First-principles data

| crystal | space group | theory | V/N [Å^3/atom] |
|---|---|---|---|
| Mg4Cl3FAt4 | I-42m | rVV10 | 28.0 |